Calculated properties

## Ta2NbGe4Si2 (space group C222)
PET-OMat-S (machine-learned potential) results
compression modulus: 160 GPa

## Mo2SSe3 (space group Pmn21), sheet, 2 layers
rev-vdW-DF2 results
remark: doubtful
valence band maximum below the vacuum level: 5.72 eV